{"compound": "B hop via Si³⁺-O-Si⁴⁺ at the Si(001)–SiO2 interface (model B, crossing site 1, ∠Si-O-Si = 123°, q = +1)", "method": "hybrid DFT (HSE06)", "defect formation energy relative to the atom in c-Si and an equally charged host [eV]": 1.60, "energy difference for the hop (final minus initial) [eV]": -0.854}